[r²SCAN+rVV10 shifted to the HSE06 gap] Ca₂Cs₃Br₃Cl₄ (Immm): a-axis refractive index at 589 nm = 1.68, refractive index n along [010] at λ = 589 nm = 1.69, refractive index along the c axis at 589 nm = 1.69
[r2SCAN meta-GGA] Ru₅CrNb₆ (Cmmm): magnetic moment per atom = 0.00 Bohr magnetons per atom
[r²SCAN+rVV10 shifted to the HSE06 gap] Ba₂PoI₂ (P-3m1): long-wavelength refractive index = 2.11, ε_inf = 4.44, RI at 589 nm = 2.23, long-wavelength birefringence = 0.041, birefringence (λ = 589 nm) = 0.057, Vd = 12
[r2SCAN meta-GGA] AlCu₂La₂ (C2/c): smallest copper–copper separation d_min = 2.59 Å, shortest Cu–Al distance = 2.67 Å, shortest La–Cu distance = 3.01 Å
[r2SCAN meta-GGA] PtSc₂Si₃ (Fmmm): unscreened Drude plasma energy = 3.32 eV, lowest principal unscreened plasma frequency = 2.64 eV, solar energy absorption of an opaque layer = 50 %, visible light transmittance of a 10 nm film = 20 %, interband ε2 averaged over 800–2500 nm = 19
[r²SCAN shifted to the HSE06 gap] OsInMg₂O₆ (R3): ordinary index no at 589 nm (E ⊥ c) = 2.27, refractive index along the c axis at 589 nm = 2.24
[r2SCAN meta-GGA] Pt₉CrTa₂ (P4/mmm): shortest Ta–Pt distance = 2.70 Å, smallest platinum–platinum separation d_min = 2.77 Å, shortest Cr–Pt distance = 2.80 Å
[r2SCAN meta-GGA] Ba2Pd3As3 (Immm): shortest Pd–As distance = 2.53 Å, shortest Ba–Pd distance = 3.33 Å, shortest Ba–As distance = 3.39 Å
[HSE06 hybrid DFT] C₈H₂₀Cl₂CoN₄O₄ (P-1): theoretical band gap = 4.23 eV
[r²SCAN+rVV10] BaAg2Te2 (I4/mmm): electron DOS effective mass = 0.74 m₀, effective conduction band density of states (300 K) = 1.6e+19 cm^-3, spacing of the two lowest CBs = 0.52 eV, effective mass of a hole (m*h) = 0.75 m₀, hole density-of-states effective mass = 4.2 m₀, 300 K effective density of valence-band states NV = 2.2e+20 cm^-3
[r2SCAN meta-GGA] MgMnRhCu (I-4m2): magnetic moment per atom = 0.00 Bohr magnetons per atom
[r²SCAN+rVV10] CeRbTe₂ (R-3m): mean Bader effective charge QB of Rb = 0.78 e, mean Bader effective charge QB of Ce = 1.73 e, mean Bader effective charge QB of Te = -1.25 e